Computed values

Formula, Space group, System, Theory, Remark, Result
amorphous In-Ga-Zn oxide (In:Ga:Zn = 4:2:3), -, "Ga atom (bonded to 4 O at 1.84 to 1.91 Å), defect-free, quenched sample 2", LAK on r²SCAN geometries, such values missed their lab check; a learned potential made the glass, ⁷¹Ga quadrupole coupling C_Q (eQV_zz/h) 18.3 MHz
clean (-111)-oriented monoclinic ZrO2 surface, -, "Cl atom (bonded to 2 Zr of the surface) of reacted SiHCl3 (split into Cl2HSi (on O and Zr) and Cl (on Zr)), adsorbate coverage of 0.75 per nm²", HSE06 ΔSCF on r²SCAN+rVV10 geometries, "its lab check passed, but had no case like this; other products may be lower", BE(Cl 2p3/2) relative to E_vac of the surface prior to adsorption (single-line experimental calibration) 203.35 eV
SiH2I2 on the (0001) face of β-Si3N4 with surface densities of 6.0 nm⁻² F and 6.0 nm⁻² NH, -, "non-dissociative adsorption, θ = 0.67 nm⁻²", rev-vdW-DF2//r²SCAN+rVV10, not checked against measurements, "E_slab+ads − E_slab − E_ads,free -0.39 eV"
"reaction Sn(CH3)(OH)2-OSn(OH)2CH3 + NH3 (aqueous Sn–O cleavage, tin-oxo resist cluster model)", -, "pathway with the entering group first bound to the metal, at 1 M etchant with 3 more explicit waters", PBE0-D3(BJ)/SMD//B3LYP-D4, "this method missed its lab check; the change with temperature is unreliable; the metal has fewer neighbors than in many solids, so may react far more easily than its film; the metal may hold too few waters; ωB97M-V's barriers on metals are below measured ones; forms with a further bridge, which can be much lower, were left out", log10(k_Eyring/s⁻¹) per bond at 80 °C with 1 mol/L etchant 8.7
wurtzite AlN, -, "germanium-on-aluminum substitution, at the chemical-potential limit giving the lowest formation energy, Δμ(Ge) = 0 eV, Δμ(Al) = -2.23 eV (elemental references)", r²SCAN with HSE06 band edges, an unsure finite-size correction; not checked against measurements, ΔEf(q = -3) with the Fermi energy at the VBM 19.58 eV
adlayer of chd on Al-terminated RuAl(100), -, "1.07 nm² cell, chd: 1,3-cyclohexadiene", RPBE//rev-vdW-DF2, "not checked against measurements; at best metastable in rev-vdW-DF2; a forced packing, past saturation", "average E_ads at 4.7 adsorbates/nm², negative for exothermic adsorption 1.52 eV"
polar orthorhombic (Pca21) ZrO2 with Er on 12.5% of the cation sites and compensating vacancies on 3.12% of the O sites, -, "stress-free, one quasi-random Zr28Er4O62 cell", HSE06 on r²SCAN+rVV10 geometries, not checked against measurements; a more distorted form of the stress-free polar phase is lower; 4f levels left out, calculated energy gap (counting any defect levels) 4.93 eV
an interstitial O2 molecule in amorphous In-Ga oxide (In:Ga = 2:1), -, "at a site beside a void where it rests at charge 0 as a triplet O2 molecule, with O bonded to no metal, and O bonded to no metal, Fermi level at the conduction band minimum, against O2 gas", HSE06 (relaxed in HSE06), "a learned potential made the glass; not checked against measurements, and a related check on crystals missed; without dispersion; one site in one model", energy required to form the defect in charge state 0 1.24 eV
amorphous HfO2 film surface with an areal OH density of 6.7/nm², -, "reaction Hf(NMe2)4 → HfC8H24N4(H)* (in which the surface's O-H bond parts, with what it took from the surface in brackets; Hf(NMe2)4 = tetrakis(dimethylamido)hafnium) at a full inhibitor layer of 1,3-dimethylimidazol-2-ylidene (bound by IMe + H* → C5H9N2*; 0.8 per nm²), 1.19 nm² surface unit cell, gas-phase pressure of 10 Pa", transition-state theory on r²SCAN+rVV10, not checked against measurements; crowded by its periodic images; one patch of a glass that a learned potential made; with estimated vibrations, "log10 of the attempt frequency for reaction from the adsorbed state in s⁻¹ at 250 °C 15.5; log10 k_fwd (k_fwd in s⁻¹, adsorbed reactant) at 250 °C 8.5"
bare W(110) slab, -, "full inhibitor layer of iodoethane (bound by EtI → C2H4* + I* + ½ H2), surface cell area 1.48 nm², 2.7 molecules nm⁻²", r²SCAN+rVV10, the first product reacted further, "⟨d(C–W)⟩ for bonds to the surface 2.34 angstrom; mean net Bader charge of the largest adsorbed fragment per molecule -0.76 e; Δμz of the cell relative to the uninhibited surface, with z along the outward normal and positive meaning positive end outward 1.00 e Å"
amorphous indium gallium zinc oxide with an atomic ratio of In:Ga:Zn = 3:1:2, -, "O atom (of a hydroxyl; neighbours Zn at 2.14 Å (which has 5 O), In at 2.15 Å (6 O), In at 2.57 Å (6 O); H at 0.979 Å; 0.98 Å from the defect) at interstitial H (charge +1; as a hydroxyl; nearest metals Zn at 2.4 Å, In at 2.5 Å, In at 2.7 Å, Ga at 3.0 Å and In at 3.0 Å), spectrum broadened by 1 eV, photon energies calibrated using the experimental ZnO peak", LAK with a full core hole on r²SCAN geometries, not checked against measurements; a learned potential made the glass, X-ray absorption cross-section σ at O K-edge peak 1 of 3 1.12 Mb; maximum cross-section σ_max of O K-edge absorption peak 2 of 3 1.04 Mb; O K-edge NEXAFS cross section at the 3rd of 3 maxima 0.34 Mb
AlF3 in amorphous form, -, "reaction AlCl2* + F* + HCl(g) → AlCl3* + HF(g) at a top Al atom (originally bonded to 5 F), lateral cell area of 1.39 nm²", rev-vdW-DF2//r²SCAN+rVV10, not checked against measurements; a state may be metastable; one site of one small amorphous model, ΔE of ligand uptake 0.86 eV
ion-pair production in the gas phase (e + TaClBr2 → TaClBr⁺ + Br⁻ + e), -, -, ωB97M-V//ωB97X-D3(BJ), not checked against measurements; a ground state's spin is unsure, thermodynamic energy threshold E_thr at 0 K 8.46 eV
pair of neutral Bi atoms in vacuum, -, "ΔE = E_pair − ΣE_atom, lowest electronic state identified", scalar-relativistic Hartree-Fock, "not checked against measurements; lacks spin-orbit coupling, which matters here", interaction energy at a separation of 1.2 Å 199.9 eV; interaction energy at a separation of 1.3 Å 131.7 eV; interaction energy at a separation of 1.4 Å 87.82 eV; interaction energy at a separation of 1.5 Å 59.07 eV; interaction energy at a separation of 1.6 Å 39.92 eV; interaction energy at a separation of 1.8 Å 18.11 eV
substitutional W at the Ru site 0.2 Å below the Ru/Si-terminated (110) surface of CsCl-type RuSi, -, -, BEEF-vdW on rescaled rev-vdW-DF2 geometries, the same calculation in rev-vdW-DF2 missed its lab check on pure metals, "formation energy of substitutional W on the Ru site (referenced to the elemental solids) 1.72 eV; E_seg (vs. equivalent site 4.2 Å deep, negative when this site is preferred) -0.07 eV"
amorphous indium gallium zinc oxide with an atomic ratio of In:Ga:Zn = 5:1:3, -, "O atom (neighbours Ga at 1.81 Å (which has 4 O), Zn at 1.93 Å (4 O), In at 2.08 Å (5 O); 2.86 Å from the defect) at an O vacancy holding one H (charge +1; as H on metal; the missing O was bonded to 2 In, 1 Ga and 1 Zn; nearest metals Ga at 2.0 Å, In at 2.3 Å, In at 2.5 Å, Zn at 2.5 Å and In at 3.4 Å)", r2SCAN meta-GGA, such values missed their lab check; a learned potential made the glass, ¹⁷O quadrupolar coupling constant C_Q 4.52 MHz; ηQ 0.28
non-crystalline Ga-Zn oxide of metal composition Ga:Zn = 1:2, -, "O atom (of a hydroxyl; neighbours Ga at 1.92 Å (which has 4 O), Zn at 2.08 Å (4 O), Zn at 2.22 Å (5 O); H at 0.970 Å; 0.97 Å from the defect) at interstitial H (charge +1; as a hydroxyl; nearest metals Ga at 2.4 Å, Zn at 2.5 Å, Zn at 2.6 Å, Ga at 2.8 Å and Zn at 3.1 Å)", LAK on r²SCAN geometries, such values missed their lab check; a learned potential made the glass, ¹⁷O quadrupolar coupling constant C_Q -6.37 MHz; ηQ 0.39
[Co(C3H4N2)(OH)(H2O)4]⁺(aq), -, "octahedral, quartet, ligand bound by 1 ring N, protonated at ring N; ligand, in any protonation state: pyrazole", ωB97M-V/SMD//B3LYP-D4 with 12 explicit outer waters, -, total IAO charge of the explicit outer hydration shell 0.17 e
N on O's site in amorphous InGaZnO4, -, "at an O site originally bonded to Ga at 1.91 Å, In at 2.14 Å, In at 2.26 Å, In at 2.33 Å", HSE06 hybrid DFT, "a learned potential made the glass; not checked against measurements, and a related check on crystals missed; one site in one model", "ΔE for filling V_O with ½N2 (q = 0 → -1, EF = E_CBM, negative if favorable) -0.12 eV; ΔE for filling V_O with ½N2 (q = +2 → -1, EF = E_CBM, negative if favorable) 0.07 eV"
the reaction Al(N(CH3)2)2(Me-amd)* → Al(N(CH3)2)2* + Me-amd* on Al/Ir-terminated IrAl(110), -, "Me-amd: N,N'-dimethylacetamidinate", harmonic transition-state theory on RPBE//rev-vdW-DF2, -, log₁₀ of the forward rate constant kf (s⁻¹) at 200 °C 6.8; log₁₀ of the forward rate constant kf (s⁻¹) at 300 °C 8.0; log₁₀ of the forward rate constant kf (s⁻¹) at 400 °C 8.8; log10 of the backward rate constant in site⁻¹ s⁻¹ at 300 °C and unit coverages 2.5; log10 of the fraction of gas-phase collisions with the surface that lead to reaction at 300 °C -12.7
isolated neutral Cd–Tl diatomic system, -, "lowest state identified, atoms colliding head-on, vs. initial relative kinetic energy", scalar-relativistic MP2, "not checked against measurements; lacks spin-orbit coupling, which matters here", r_min(E = 1 eV) 2.335 angstrom; r_min(E = 3 eV) 2.107 angstrom; r_min(E = 10 eV) 1.828 angstrom; r_min(E = 30 eV) 1.569 angstrom; r_min(E = 100 eV) 1.284 angstrom
SiF2I* decomposition to SiFI* + F* on the Si termination of C49-TiSi2(021) in the a < c < b cell setting, -, -, rev-vdW-DF2, this method missed its lab check; a pose with a barely broken bond is lower, activation barrier relative to the adsorbed reactant 0.64 eV
"NiAl(001)/KNbO3(001)/NiAl(001) capacitor (P4mm film, Ni-terminated electrodes) under short-circuit boundary conditions", -, "monodomain ferroelectric of 17 cation planes with KO terminations, CsCl-type NiAl epitaxially strained to it, atomically sharp interfaces", r²SCAN+rVV10, "this method missed its lab check; a band edge is near the Fermi level in r2SCAN+rVV10, so carriers may spill into the film; includes any change in the interface's bonding", "ΔφBn on switching P from pointing toward the electrode to pointing away from it 0.89 eV; n-type SBH difference between polarization states (away from minus toward the electrode, scaled to large film thickness) 1.38 eV; effective screening length λ_eff 0.161 angstrom"
α-cristobalite SiO2(101) with 4.9 single silanols per nm², -, "Al atom (in C6H19AlN3; bonded to 3 N, and to O of the surface) of reacted Al(NMe2)3 (turned into C6H19AlN3 (with H from the slab, on O)), coverage 0.61 per nm²", r²SCAN ΔSCF on r²SCAN+rVV10 geometries, not checked against measurements; other products may be lower, core-level Al 2p3/2 binding-energy shift (relative to Al bonded to 3 N in gaseous Al(NMe2)3) 0.38 eV; initial-state part of the Al 2p3/2 shift (relative to Al bonded to 3 N in gaseous Al(NMe2)3) 0.84 eV; final-state (screening) part of the Al 2p3/2 shift (relative to Al bonded to 3 N in gaseous Al(NMe2)3) -0.46 eV
reaction 1/2 [RuCl2(CO)3]2(g) + SiH4(g) → Ru(s) + SiCl2(g) + 3 CO(g) + 2 H2(g), -, -, ωB97M(2) with measured sublimation enthalpies, the same calculation in ωB97M-V missed its lab check, ΔrH(298 K) 2.48 eV
elementary step *CH3CHNCH3 → *CH3CNCH3 + *H over Sc/Si-terminated ScSi(010) (lattice parameters ordered c < a < b), -, -, rev-vdW-DF2, the program warned about an electronic state, "C–H distance in the transition state, breaking bond 1.76 angstrom; imaginary frequency of the transition state (magnitude, rigid slab) 733 1/cm; net adsorbate charge at the transition state from Bader analysis -1.19 e; zero-point vibrational energy correction to the forward reaction barrier -0.13 eV"
α-Ga2O3, -, "V_Ga, -3 charge state, 1 × 10²⁰ defects per cm³, at 300 K within the relaxation time approximation, excluding scattering by free carriers", HSE06 (partly with r²SCAN force constants) + T-matrix and Boltzmann transport, the same calculation in r2SCAN missed its lab check on dopants that give free carriers; the defect's scattering is probably a little low; the change in the bonds probably reaches beyond the atoms calculated; a lower structure may have been missed; this charge state may not be the stable one, phonon frequency f_50 at 50% of the accumulated κph 2.3 THz; phonon MFP at 50% thermal conductivity accumulation 55 nm
gaseous Ga(vinyl), -, name: vinylgallium, binary-encounter-Bethe (BEB) theory on Hartree-Fock orbitals with an ωB97M-V threshold, not checked against measurements, maximum total EI cross section 8.55 Å²; electron energy at the peak of the ionisation cross section 66 eV
CrB-type ZrAl, Cmcm, "r²SCAN meta-GGA geometry, axes labelled b, c, a from longest to shortest", LAK + Boltzmann transport with a constant mean free path, not checked against measurements, "three-axis average of the transverse orbital MR at a field-mean free path product of 100 T nm 0.74 %; three-axis average of the transverse orbital MR at a field-mean free path product of 1000 T nm 26 %; orbital magnetoresistance with field parallel to current (average of three axes, B times mean free path = 100 T nm) 0.42 %; orbital magnetoresistance with field parallel to current (average of three axes, B times mean free path = 1000 T nm) 11 %"
bare TiN(100), -, "reaction Ru(EtCp)2 → C14H17Ru* + H* (by C-H scission, on the surface's metal atoms; Ru(EtCp)2 = bis(ethylcyclopentadienyl)ruthenium) at a full inhibitor layer of N,N-dimethylaniline (bound by PhNMe2 → C8H10N* + ½ H2; 2.2 per nm²), less one molecule per cell,, 1.78 nm² cell", optB88-vdW//r²SCAN+rVV10, not checked against measurements; a higher saddle may lie on the way; an unconfirmed saddle; its electronic state is in doubt, "TS energy relative to separated reactants 1.14 eV; energy barrier with respect to the adsorbed state 2.72 eV; ETS(inhibited) − ETS(uninhibited), each at its best site 0.93 eV"
Si44O66 model of amorphous SiOₓ with x = 1.5, -, one H2O molecule, transition-state theory on rev-vdW-DF2 on r²SCAN+rVV10 geometries, not checked against measurements; the glass is a bond-switching model; uncertain by an order of magnitude or more; a real film may be far more permeable, "log10 of the permeability coefficient in mol/(m·s·Pa) at infinite dilution and 200 °C, median over 5 simulation cells -20.6; log10 of the permeability coefficient in mol/(m·s·Pa) at infinite dilution and 400 °C, median over 5 simulation cells -19.1; log10 of the permeability coefficient in mol/(m·s·Pa) at infinite dilution and 900 °C, median over 5 simulation cells -17.4"
FeSi-type CoSi, -, antimony-on-cobalt substitution, DFT (PBEsol), not checked against measurements, hydrostatic strain-induced shift in formation energy at ΔV/V = -1.5% 367 meV; hydrostatic strain-induced shift in formation energy at ΔV/V = +1.5% -356 meV; change in defect formation energy at -2% biaxial strain in the (001) plane 591 meV; change in defect formation energy at +2% biaxial strain in the (001) plane -578 meV; formation energy relative to the unstrained crystal at -1% strain under [100] uniaxial stress 105 meV; formation energy relative to the unstrained crystal at +1% strain under [100] uniaxial stress -106 meV